Formula	Symmetry	System	Theory	Remark	Result
rutile tin dioxide	P4$_{2}$/mnm, tetragonal	$\mathrm{Ca_{Sn}}$, spin-polarized, total moment 2 μB at charge state 0 and 1 μB at charge state -1	HSE06	such energies were too low in their lab check	vertical luminescence energy for conduction-band electron capture, initial defect charge 0 0.73 eV; E$_{abs}$ for hole photoemission to the valence band from q = 0 (vertical) 2.13 eV
aluminum nitride	-	$\mathrm{Si_{Al}}$–$\mathrm{V_{N}}$ pair, spin-polarized, total moment 1 μB at charge state +1 and 0 μB at charge state 0	HISS	such values missed their lab check	vertical luminescence energy for conduction-band electron capture, initial defect charge +1 1.48 eV; vertical optical transition energy for electron ionization at q = 0 3.15 eV; vertical transition energy for radiative hole capture, initial charge state 0 3.47 eV; E$_{abs}$ for hole photoemission to the valence band from q = +1 (vertical) 5.14 eV
HZO	Pc, monoclinic	$\mathrm{C_{O}}$, O site, 2 Hf + 2 Zr neighbours at a mean 2.19 Å, net moment 0 μB at charge +2 and 1 μB at charge +1, metastable form at charge +2	HSE06	one charge is never the lowest (negative U); the host also self-traps holes; such energies were too low in their lab check	vertical transition energy for radiative hole capture, initial charge state +1 1.41 eV; E$_{abs}$ for hole photoemission to the valence band from q = +2 (vertical) 4.12 eV
hexagonal La2O3	P-3m1	Ni on La's site, net spin 6 μB at charge +3 and 5 μB at charge +2	HSE06	the same atoms are lower as another defect; the spin is unsure; such energies were too low in their lab check	vertical luminescence energy for conduction-band electron capture, initial defect charge +3 3.64 eV
monoclinic zirconia	P2$_{1}$/c, monoclinic	$\mathrm{C_{i}}$, overall spin moment 1 μB when the defect charge is -3, 0 μB when it is -4, metastable arrangement when it is -3	DD-r2SCAN	one charge is never the lowest (negative U); the same atoms are lower as another defect; such values missed their lab check	vertical luminescence energy for conduction-band electron capture, initial defect charge -3 0.74 eV; vertical optical transition energy for electron ionization at q = -4 3.41 eV
InGaZnO4	P2/m	Sn on Ga's site next to a vacancy of Ga, with its cations ordered, net spin 2 μB at charge 0 and 1 μB at charge -1	DD-r2SCAN	one charge is never the lowest (negative U); the spin is unsure; such values missed their lab check	vertical luminescence energy for conduction-band electron capture, initial defect charge 0 0.99 eV; vertical optical transition energy for electron ionization at q = -1 3.39 eV; vertical transition energy for radiative hole capture, initial charge state -1 0.70 eV; E$_{abs}$ for hole photoemission to the valence band from q = 0 (vertical) 3.09 eV
bixbyite In2O3	Ia-3	Se on O's site, net spin 1 μB at charge +3 and 0 μB at charge +2, in a metastable form at charge +3	HISS	it has rearranged away from the named sites; one charge is never the lowest (negative U); such values missed their lab check	vertical luminescence energy for conduction-band electron capture, initial defect charge +3 2.24 eV
low quartz (silica)	-	$\mathrm{C_{Si}}$–$\mathrm{V_{O}}$ pair, overall spin moment 0 μB when the defect charge is +2, 1 μB when it is +1, metastable arrangement when it is +1	HSE06	one charge is never the lowest (negative U); an unsure charge correction; such energies were too low in their lab check	vertical luminescence energy for conduction-band electron capture, initial defect charge +2 1.34 eV; vertical optical transition energy for electron ionization at q = +1 6.04 eV; vertical transition energy for radiative hole capture, initial charge state +1 1.78 eV; E$_{abs}$ for hole photoemission to the valence band from q = +2 (vertical) 6.48 eV